First-principles data

formula	case	method	remark	result
OH on the (111) surface of iridium precovered with 2.9 PF$_3$ species per nm²	A = 1.03 nm²	optB88-vdW//rev-vdW-DF2	the same calculation in rev-vdW-DF2 missed its lab check on clean surfaces	reaction energy of formation from gaseous H$_2$O and gaseous H$_2$ 0.17 eV; adsorption energy difference from the bare surface (positive if weaker) -0.01 eV
adsorbed SiH$_2$I on the Si-terminated tetragonal-phase MoSi$_2$(112) slab with a preadsorbed C$_6$H$_6$ coverage of 1.8 nm⁻²	A = 1.65 nm²	r²SCAN+rVV10//rev-vdW-DF2	the same calculation in rev-vdW-DF2 missed its lab check on clean surfaces	formation energy relative to SiH$_4$(g), HI(g) and H$_2$(g) -1.74 eV
nickel adatom on Si-terminated NiSi$_2$(111) bearing 10.4 preadsorbed Si atoms per square nanometre	A = 1.15 nm²	r²SCAN+rVV10//rev-vdW-DF2	the same calculation in rev-vdW-DF2 missed its lab check on clean surfaces	formation energy referenced to solid Ni -0.04 eV; adsorption energy difference from the bare surface (positive if weaker) 0.24 eV
CH2C(O)CHCCCH(ads) on Rh(100)	-	r²SCAN+rVV10//rev-vdW-DF2	the same calculation in rev-vdW-DF2 missed its lab check	formation energy relative to CH$_4$(g), H$_2$O(g) and H$_2$(g) 6.33 eV
interstitial H near the interface of ZrO2/SiO2 on Si(001)	2.0 Å into the amorphous ZrO2 from interface 3, the second interface of SiO2 with ZrO2, bonded to 1 O at charge +1, bonded to 2 Zr at charge -1, Fermi level at the VBM of Si, against H2 molecules	HISS	one site in one model; not converged with the cell's size; its depth differs with its charge; not checked against measurements	E$_{form}$(q = -1) 1.01 eV
atomic H on Al-terminated RuAl(100) with 14.9 H per nm² preadsorbed	A = 1.07 nm²	RPBE//rev-vdW-DF2	the same calculation in rev-vdW-DF2 missed its lab check on clean surfaces	formation energy with H$_2$(g) as the reference state -0.15 eV; adsorption energy difference from the bare surface (positive if weaker) 0.01 eV
substitutional F on the O site in amorphous Ga-Zn-O (Ga:Zn = 1:2)	O site with d(O–Ga) = 1.85 Å and d(O–Zn) = 2.01, 2.01, 2.10 Å in the defect-free cell, ε$_F$ at CBM, μ = ½E(F$_2$) and ½E(O$_2$)	HSE06 (relaxed in HSE06)	a learned potential made the glass; not checked against measurements; one site in one model; may include the glass's own relaxation	E$_{form}$, charge state +1 -0.03 eV; E$_{form}$, charge state -1 -0.11 eV
AlH(CH3) adsorbed on Al/Ni-terminated NiAl(110) precovered with 3.2 CH2CHCH2 per nm²	0.94 nm² cell	RPBE//rev-vdW-DF2	the same calculation in rev-vdW-DF2 missed its lab check on clean surfaces	ΔE$_{form}$ with Al(s) and CH$_4$(g) as reference states 0.02 eV; adsorption energy difference from the bare surface (positive if weaker) 0.13 eV
adsorbed CHC on IrAl(110) (mixed Al/Ir termination, Al precoverage 15.6 nm⁻²)	A = 1.02 nm²	RPBE//rev-vdW-DF2	the same calculation in rev-vdW-DF2 missed its lab check on clean surfaces	reaction energy of formation from gaseous CH$_4$ and gaseous H$_2$ 4.15 eV; adsorption energy difference from the bare surface (positive if weaker) 0.61 eV
HCO adsorbed on Ru(10-15) precovered with 1.8 (EtCp) per nm²	1.69 nm² cell	RPBE//rev-vdW-DF2	the same calculation in rev-vdW-DF2 missed its lab check on clean surfaces	formation energy relative to CH$_4$(g), H$_2$O(g) and H$_2$(g) 1.53 eV
N on O's site near the interface of amorphous HfO2 on amorphous InGa3Zn2O8	5.5 Å into the amorphous HfO2 from interface 1, at a site bonded to 4 Hf, Fermi level at the VBM of amorphous InGa3Zn2O8, against N2 molecules and O2 molecules	HSE06	one site in one model; includes a wider rearrangement of the stack; not checked against measurements	E$_{form}$(q = +3) -2.43 eV; E$_{form}$(q = +2) -0.31 eV; E$_{form}$(q = +1) 2.71 eV
interstitial-type O defect near the boundary of non-crystalline HfO$_2$ on non-crystalline Al$_2$O$_3$	0.9 Å into the amorphous HfO2 from interface 1, bonded to 1 Hf + 1 O at charge +2, bonded to 2 Al + 1 Hf at charge -2, Fermi level at the VBM of amorphous HfO2, against O2 molecules	r²SCAN	one site in one model; not converged with the cell's size; its depth differs with its charge; not checked against measurements	E$_{form}$(q = -1) 1.88 eV; E$_{form}$(q = -2) 2.48 eV